Simulation summary

[r2SCAN+rVV10] hexagonal GaTe (space group P6_3/mmc), treated as non-magnetic: formation energy per atom = -0.41 eV per atom; vs measured: GaTe (C2/m): formation enthalpy -78 kJ/mol, or -0.40421 eV/atom (298 K, calorimetry)
[r2SCAN+U] Al1 O5 Rh1 Ti1 (space group P2/c), treated as non-magnetic: formation energy per atom = -2.57 eV per atom
[r²SCAN] Y3Rh2Sb3 (space group R-3m): formation energy per atom = -1.15 eV per atom
[r²SCAN] BaIn2Sn2Sb2 (space group R-3m): formation energy per atom = -0.49 eV per atom
[r2SCAN+rVV10] PdGa2Te4 (space group C2/m), no spin: formation energy per atom = -0.38 eV per atom
[r2SCAN+rVV10] Hf1 La2 O4 (space group Pbam): formation energy per atom = -3.43 eV per atom
[r²SCAN] Fe1 Mn3 Sc2 (space group Cmcm): formation energy per atom = -0.07 eV per atom
[r2SCAN+rVV10] CuCoIn2Se5 (space group P1): formation energy per atom = -0.47 eV per atom